formula & symmetry & theory & result \\
\hline
Ce1 Cs2 F6 & P-3m1 & HSE06 & calculated least direct gap 5.48 eV; calculated band gap with spin-orbit coupling 5.29 eV; calculated least direct gap with spin-orbit coupling 5.29 eV \\
Au1 Cu2 Zr3 & P4mm & r2SCAN & electrons outside the atoms per formula unit 0.27 \\
Ca2LaZn6 & P6/mmm & r2SCAN & plasma frequency 4.46 eV; rms Fermi velocity 5.16 ×10⁵ m/s; resistivity times mean free path 14.1 ×10⁻¹⁶ Ω m²; lowest plasma frequency 3.89 eV; highest plasma frequency 5.41 eV; resistivity times mean free path along best axis 10.4 ×10⁻¹⁶ Ω m² \\
AgNiFeF6 & P-31c & r²SCAN+U & net magnetic moment 0.00 μB/atom \\